Relaxed structures from a DFT study of the reaction CH3OH* → CH2OH* + H* on Ir(111) precovered with 2.9 PF3 per nm²

They can include metastable forms and reference structures, such as a clean host or a free molecule. Learned potentials proposed many of the starting structures, and made any amorphous part.

A slab (F9Ir96P3), relaxed in rev-vdW-DF2 with the first 64 atoms held:
108
Lattice="10.9144 0 0 -5.4572 9.4522 0 0 0 27.5" pbc="T T F"
Ir 1.364 0.788 6
Ir 4.093 0.788 6
Ir 6.822 0.788 6
Ir 9.55 0.788 6
Ir 0 3.151 6
Ir 2.729 3.151 6
Ir 5.457 3.151 6
Ir 8.186 3.151 6
Ir -1.364 5.514 6
Ir 1.364 5.514 6
Ir 4.093 5.514 6
Ir 6.822 5.514 6
Ir -2.729 7.877 6
Ir 0 7.877 6
Ir 2.729 7.877 6
Ir 5.457 7.877 6
Ir 0 0 8.228
Ir 2.729 0 8.228
Ir 5.457 0 8.228
Ir 8.186 0 8.228
Ir -1.364 2.363 8.228
Ir 1.364 2.363 8.228
Ir 4.093 2.363 8.228
Ir 6.822 2.363 8.228
Ir -2.729 4.726 8.228
Ir 0 4.726 8.228
Ir 2.729 4.726 8.228
Ir 5.457 4.726 8.228
Ir -4.093 7.089 8.228
Ir -1.364 7.089 8.228
Ir 1.364 7.089 8.228
Ir 4.093 7.089 8.228
Ir 0 1.575 10.456
Ir 2.729 1.575 10.456
Ir 5.457 1.575 10.456
Ir 8.186 1.575 10.456
Ir -1.364 3.938 10.456
Ir 1.364 3.938 10.456
Ir 4.093 3.938 10.456
Ir 6.822 3.938 10.456
Ir -2.729 6.301 10.456
Ir 0 6.301 10.456
Ir 2.729 6.301 10.456
Ir 5.457 6.301 10.456
Ir -4.093 8.665 10.456
Ir -1.364 8.665 10.456
Ir 1.364 8.665 10.456
Ir 4.093 8.665 10.456
Ir 1.364 0.788 12.684
Ir 4.093 0.788 12.684
Ir 6.822 0.788 12.684
Ir 9.55 0.788 12.684
Ir 0 3.151 12.684
Ir 2.729 3.151 12.684
Ir 5.457 3.151 12.684
Ir 8.186 3.151 12.684
Ir -1.364 5.514 12.684
Ir 1.364 5.514 12.684
Ir 4.093 5.514 12.684
Ir 6.822 5.514 12.684
Ir -2.729 7.877 12.684
Ir 0 7.877 12.684
Ir 2.729 7.877 12.684
Ir 5.457 7.877 12.684
Ir 0.002 0.006 14.897
Ir 2.738 0.013 14.91
Ir 4.086 2.348 14.911
Ir -1.358 2.371 14.915
Ir 1.375 2.357 14.909
Ir 6.828 2.355 14.893
Ir -2.712 4.716 14.908
Ir -0.004 4.716 14.915
Ir 2.724 4.721 14.898
Ir 5.462 4.718 14.896
Ir -4.083 7.089 14.895
Ir -1.353 7.087 14.893
Ir 1.366 7.098 14.911
Ir 4.089 7.091 14.887
Ir 0.008 9.447 14.908
Ir 2.721 9.447 14.909
Ir -0.001 1.545 17.068
Ir 5.48 1.588 17.069
Ir 8.187 1.571 17.066
Ir 6.809 3.934 17.071
Ir 1.393 3.951 17.07
Ir 4.114 3.952 17.065
Ir -2.732 6.315 17.067
Ir 0.004 6.297 17.066
Ir 2.757 6.281 17.072
Ir 5.465 6.298 17.078
Ir -4.093 8.641 17.068
Ir -1.36 8.634 17.068
Ir 4.126 8.65 17.067
Ir 2.736 1.57 17.297
Ir -1.359 3.934 17.295
Ir 1.377 8.656 17.306
P 2.737 1.543 19.453
P -1.366 3.944 19.452
P 1.398 8.66 19.461
F 3.385 0.323 20.206
F 6.444 0.515 20.23
F 1.367 1.568 20.224
F 9.189 2.623 20.223
F 3.456 2.696 20.239
F -0.044 4.302 20.222
F -2.335 4.917 20.214
F 0.485 7.645 20.238
F 2.744 8.374 20.218
